reaction Mo((CH3)3CN)2(N(CH3)2)2(g) + 3 CH3CH(CH3)OH(g) → Mo(s) + 3 CH3C(CH3)O(g) + 4 CH3NCH2(g) + 4 CH4(g); optB88-vdW//rev-vdW-DF2 (remark: this method missed its lab check, putting depositions too far uphill); electronic reaction energy 4.14 eV; reaction free energy with each gas at 1 bar (200 °C) -1.92 eV; reaction free energy with each gas at 1 bar (300 °C) -3.03 eV; reaction free energy with each gas at 1 bar (400 °C) -4.12 eV